At the r2SCAN level, Li2PbSiO4 in I-42m shows a density of 5.66 g/cm³, an energy above competing phases of 40 meV/atom and a cohesive energy of 5.07 eV/atom. According to optB86b-vdW, Bi4MgTe7 in P-3m1 has a density of 7.28 g/cm³ and an energy above competing phases of 0 meV/atom. At the r2SCAN level, Ni5Cu4 in #164 shows a density of 9.27 g/cm³, an energy above competing phases of 15 meV/atom, a cohesive energy of 4.30 eV/atom and a states at Fermi level of 0.79 per eV per atom. According to r2SCAN, TlNi2S2 in #139 has a density of 6.97 g/cm³, an energy above competing phases of 55 meV/atom, a cohesive energy of 3.85 eV/atom and a states at Fermi level of 0.66 per eV per atom. At the r2SCAN level, Ti4WIr3 in Im-3m shows a density of 13.18 g/cm³, an energy above competing phases of 9 meV/atom, a cohesive energy of 6.80 eV/atom and a states at Fermi level of 0.60 per eV per atom. As measured, P4S4 (C2/c) has a density of 2.22 g/cm³ (α, 290 K, monoclinic). At the r2SCAN+rVV10 level, alpha-tetraphosphorus tetrasulfide shows a density of 2.26 g/cm³, an energy above competing phases of 24 meV/atom and a cohesive energy of 3.47 eV/atom. According to r2SCAN, calcium pyrotantalate in #4 has a density of 6.55 g/cm³, an energy above competing phases of -9 meV/atom and a cohesive energy of 6.96 eV/atom. According to r2SCAN+rVV10, Cu2In2TeS3 in C2 has a density of 5.26 g/cm³, an energy above competing phases of 27 meV/atom and a cohesive energy of 3.69 eV/atom. At the r2SCAN level, 3R-Gd2Co7 shows a density of 9.23 g/cm³, an energy above competing phases of 2 meV/atom, a cohesive energy of 4.65 eV/atom and a states at Fermi level of 0.98 per eV per atom. According to r2SCAN, TaRh2Pd in #139 has a density of 13.85 g/cm³, an energy above competing phases of 117 meV/atom, a cohesive energy of 6.18 eV/atom and a states at Fermi level of 0.82 per eV per atom. At the r2SCAN level, HoAsO4 in I41/amd shows a density of 6.53 g/cm³ and an energy above competing phases of -302 meV/atom. According to r2SCAN+U, potassium tetrafluorobromate in #140 has a density of 3.08 g/cm³ and an energy above competing phases of -76 meV/atom. According to r2SCAN+rVV10, Li2MgZrO4 in #119 has a density of 4.09 g/cm³, an energy above competing phases of 15 meV/atom and a cohesive energy of 5.79 eV/atom. According to r2SCAN, ScZr6N8 in Fm-3m has a density of 6.25 g/cm³, an energy above competing phases of 28 meV/atom, a cohesive energy of 6.99 eV/atom and a states at Fermi level of 0.16 per eV per atom. According to r2SCAN, Mg2CdS3 in #36 has a density of 3.03 g/cm³, an energy above competing phases of 15 meV/atom and a cohesive energy of 3.60 eV/atom. According to r2SCAN, Y15C19 in #128 has a density of 5.01 g/cm³, an energy above competing phases of 4 meV/atom, a cohesive energy of 6.54 eV/atom and a states at Fermi level of 0.25 per eV per atom.